Computed values

| Compound | Symmetry | System | Theory | Transverse speed of sound in a polycrystal [km/s] | Elastic Debye temperature [K] | experiment |
|---|---|---|---|---|---|---|
| Cu₃AgI₄ | P4̄3m | - | PET-OMAD-S (machine-learned potential) | 1.367 | 151.1 | - |
| Zr₃TaC₄ | Pm3̄m | - | PBEsol | 4.725 | 674.9 | - |
| ordered Rb₀.₇₅Li₀.₂₅I | Pm3̄m | - | PBEsol | 1.272 | 119.2 | - |
| ordered Ga₀.₅Al₀.₅P | P4̄m2 | -2% biaxial strain in the (001) plane | PBEsol | 3.844 | 471.1 | - |
| ordered Ga₀.₂₅Al₀.₇₅As | P4̄m2 | - | PBEsol | 3.139 | 366.1 | - |
| Sc₂InN₃ | I4/mmm | -1.2% uniaxial strain along [001] | PBEsol | 4.768 | 695.4 | - |
| ordered Zn₀.₅Cd₀.₅Te | P4̄m2 | - | LDA | 1.805 | 193.8 | - |
| MgGeN₂ | R3̄m | +0.8% uniaxial strain along [0001] | PBEsol | 5.242 | 811.9 | - |
| ScInN2 | P4/mmm | - | PBEsol | 4.301 | 621.5 | - |
| AgPb₃ | Pm3̄m | - | PBE | 0.976 | 107.9 | - |
| ordered ZnSe₀.₅S₀.₅ | P4̄m2 | - | PET-OMAD-S (machine-learned potential) | 2.521 | 305.4 | - |
| InI | Cmcm | at 4 GPa | PBEsol | 1.598 | 170.7 | - |
| ScGaAl2N4 | P4mm | +2% uniaxial strain along [001] | PBEsol | 5.773 | 896.0 | - |
| BeZnS₂ | P3m1 | -3% biaxial strain in the (0001) plane | PBEsol | 3.600 | 476.0 | - |
| hexagonal diamond Si | P6₃/mmc | -1.5% biaxial strain in the (10-10) plane | PBEsol | 4.952 | 608.2 | unstrained Si (Fd-3m): transverse speed of sound = 5.32 km/s (298 K, quasi-isotropic); unstrained Si (diamond, Fd-3m): Debye temperature = 645 K (300 K) |
| ordered Ba₀.₅Sr₀.₅Cl₂ | P4/mmm | - | PET-OMAD-S (machine-learned potential) | 1.848 | 200.1 | - |